{"compound": "Pt2GeSi", "space_group": "Pmn21", "method": "GGA-PBE", "remark": "doubtful: it includes the strain energy of another functional's geometry", "formation energy from the elements [eV atom⁻¹]": -0.56}
{"compound": "RbAuO", "space_group": "I4/mmm", "system": "F at the O position (F(O)), 8.33% F substitution", "method": "GGA-PBEsol", "net spin magnetic moment per cell [μB]": 1, "maximum spin magnetic moment on a single atom [μB]": 0.144}
{"compound": "ZrSnS4", "space_group": "P2/m", "system": "freestanding sheet, 2-layer stack", "method": "HSE03", "ionization potential (IP) [eV]": 7.05}
{"compound": "WMoSe2S2", "space_group": "P3m1", "system": "Br at the S position (Br(S)) (site 2 of 4), site fraction 1/12", "method": "PBEsol0", "calculated occupied-unoccupied gap [eV]": 0.000}
{"compound": "InGaSb2", "space_group": "P3m1", "method": "PET-OMat-S+D3(BJ) (machine-learned potential)", "atomic volume [Å³ per atom]": 32.0}
{"compound": "cuprous chromite", "space_group": "C2/m", "system": "In at the Cr position (In(Cr)), site fraction 1/8", "method": "GGA-PBEsol", "lattice constant a [Å]": 5.070, "lattice constant b [Å]": 3.002, "c-axis lattice parameter [Å]": 5.963, "average of the 6 shortest interatomic distances from the doping site [Å]": 2.143, "relative change in volume per atom [%]": 3.980}
{"compound": "InSbSe3", "system": "freestanding sheet", "method": "GGA-PBE", "ionization potential (IP) [eV]": 5.35}
{"compound": "CrTiHfN3 (010) surface", "space_group": "Imm2", "system": "6.5 Å thick", "method": "r²SCAN", "magnetic moment per atom [μB/atom]": 0.45}
{"compound": "Li2Mg (100) surface", "space_group": "Cmcm", "system": "4.9 Å thick", "method": "GGA-PBE", "N(E) within ~0.4 eV of EF [states/eV per atom]": 0.569}
{"compound": "Bi2SbGaTe6", "space_group": "Cm", "method": "MACE-MPA-0 (machine-learned potential)", "remark": "doubtful: it includes the strain energy of another functional's geometry", "formation energy from the elements [eV atom⁻¹]": -0.22}
{"compound": "In2GaSbAs2", "space_group": "P3m1", "system": "(11-20) surface, 4.4 Å film", "method": "GGA-PBE", "ionization potential (IP) [eV]": 5.02}
{"compound": "In3PAsSb (010) surface", "space_group": "Imm2", "system": "4.4 Å thick", "method": "HSE", "ionization potential (IP) [eV]": 5.16}
{"compound": "FeB-type TiSi", "space_group": "Pnma", "system": "neutral Si vacancy, 32-atom cell", "method": "r²SCAN", "average outward displacement of the defect's nearest neighbors [Å]": -0.015, "max. displacement of host atoms [Å]": 0.119}
{"compound": "Ni2Zn2SbAs", "space_group": "P4mm", "system": "P at the As position (P(As)), site fraction 1/4", "method": "GGA-PBEsol", "c-axis lattice parameter [Å]": 6.845, "average of the 5 shortest interatomic distances from the doping site [Å]": 2.329, "relative change in volume per atom [%]": 1.222}
{"compound": "AgTaO3", "space_group": "R-3c", "system": "Mo substituting for Ta, 1 in 8", "method": "r2SCANh", "calculated largest gap near EF [eV]": 1.641, "calculated occupied-unoccupied gap [eV]": 0.000}
{"compound": "ZrNi5", "space_group": "F-43m", "system": "neutral Ni vacancy (V(Ni)) (6-fold site), 24 atoms per supercell", "method": "GGA-PBE", "net spin magnetic moment per cell [μB]": 3.72, "maximum spin magnetic moment on a single atom [μB]": 0.344}